With r2SCAN, we obtain for Sc2Mg2CuAuZn2 (P-4m2) a G-modulus of 42.7 GPa, a Young's modulus E of 110 GPa, a Poisson ratio of 0.28, a crystal density of 6.36 g/cm^3, a bulk modulus −V(∂P/∂V) of 84.8 GPa and a universal elastic anisotropy (A$_U$) of 1.6.
With r2SCAN+rVV10, we obtain for C4H16Br3CeO4 (P-1) a G-modulus of 5.4 GPa, a Young's modulus E of 14.3 GPa, a Poisson ratio of 0.33, a crystal density of 2.55 g/cm^3, a bulk modulus −V(∂P/∂V) of 12.9 GPa and a universal elastic anisotropy (A$_U$) of 2.9.
Calculations on ordered ScSe$_{0.2}$S$_{0.8}$ (Immm) with r2SCAN yield a G-modulus of 56.4 GPa, a Young's modulus E of 143 GPa, a Poisson ratio of 0.27, a crystal density of 3.94 g/cm^3, a bulk modulus −V(∂P/∂V) of 102 GPa and a universal elastic anisotropy (A$_U$) of 1.5.
Calculations on Bi$_6$ScNb$_3$O$_{18}$ (P1) with r2SCAN yield a G-modulus of 49.4 GPa, a Young's modulus E of 120 GPa, a Poisson ratio of 0.21, a crystal density of 7.91 g/cm^3, a bulk modulus −V(∂P/∂V) of 68.0 GPa and a universal elastic anisotropy (A$_U$) of 0.32.